Simulation summary

Within r2SCAN meta-GGA, Li3IrPd2 (P-6m2, no. 187) is found to have an enthalpy of formation of -0.35 eV per atom.
GeIrSe (P2_1/c, no. 14) was studied in r2SCAN+rVV10, where its volume equals 17.9 Å³ per atom.
Within r2SCAN+rVV10, LaCuP (P6_3/mmc, no. 194) is found to have an enthalpy of formation of -1.14 eV per atom.
Within PBEsol with the coupling to phonons, CaPdBi (F-43m, no. 216) is found to have a Sommerfeld constant γ of 7.75 mJ/(mol K²).
YInSn2 (P4/mmm, no. 123) was studied in phonons alone in r2SCAN, at 300 K, where its electronic mean free path ℓ at T = 300 K calculated with r²SCAN equals 7.9 nm.
Cs2ZnH4 (Pnma, no. 62) was studied in r2SCAN+rVV10, where its net magnetic moment μ equals 0.00 μB/atom.
Within r2SCAN meta-GGA, HfZnP2 (P3m1) is found to have a volume of 19.4 Å³ per atom.
K6Na(AsF6)7 (P-3, no. 147) was studied in r2SCAN+rVV10, where its calculated density equals 2.87 g/cm^3, its energy relative to the most stable decomposition products equals 41 meV atom⁻¹ and its cohesive energy of the solid equals 3.80 eV per atom.
Within r2SCAN meta-GGA, Cs2KNaTe2 (Cmcm, no. 63) is found to have a net magnetic moment μ of 0.00 μB/atom.
Within r2SCAN+rVV10, LiBiSe2 (Fd-3m) is found to have a static εr of 80.2.
Within HSE06 hybrid DFT, BaZn2F6 (P-31m, no. 162) is found to have a theoretical lowest direct bandgap of 7.31 eV.
Within r2SCAN meta-GGA, Mg6AuGa2 (P-62m, no. 189) is found to have an enthalpy of formation of -0.28 eV per atom.